Compound, Space group, Case, Functional, Remark, Formation energy from the elements [eV per atom]
Mo2Ni, Fm-3m, -, DFT-PBEsol, -, 0.71
ordered Sn₀.₃Si₀.₇, No. 160, -, MACE-MPA-0 (machine-learned potential), -, 0.14
PdCo, No. 166, -, revTPSS, not the ground state, 0.16
ScB2As3, P-6m2, -, PBE+D3(BJ), -, 0.11
SrPd₂PAs, No. 99, -, SevenNet-l3i5 (machine-learned potential), -, -0.79
ordered ZnS₀.₅Se₀.₂₅Te₀.₂₅, No. 1, "P1-ordered, unlike-pair fraction 54%", PET-OMat-S (machine-learned potential), -, -0.67
Rb₃Cl₂Br, No. 164, -, optB88-vdW, -, -2.17
B₃Sb₂As, No. 44, -, PET-OMat-S+D3(BJ) (machine-learned potential), -, 0.27